First-principles data

Compound & Symmetry & System & Theory & Result \\
\hline
Ca2ZnCd3Ga2Al2 & C2 & +2.25% shear strain between [001] and [010] & WC & density of states within about 0.2 eV of the Fermi level 0.319 states/eV per atom; energy relative to the unstrained cell 1.079 meV/atom; shear stress 0.752 GPa \\
monoclinic Cu2Al2SeSTe2 & C2 & - & Hartree-Fock & calculated band gap 7.76 eV \\
RaAuSeF & P4/nmm & -1% biaxial strain in the (110) plane & B1WC & calculated band gap 1.11 eV \\
KAgC$_{2}$ & P4$_{2}$/mmc & - & GGA-PBEsol & volume 24.5 Å³ per atom \\